First-principles data

Task: estimate the r2SCAN meta-GGA result for N at the (11-21)[1-100] symmetric tilt grain boundary of hcp Ru (area per solute atom of 0.84 nm²) (remark: not checked against measurements; the host has moments that may be an artifact).
Answer: surface segregation energy from an interstitial site in bulk Ru, solute at its most stable site on either fracture surface (negative if bound) -2.71 eV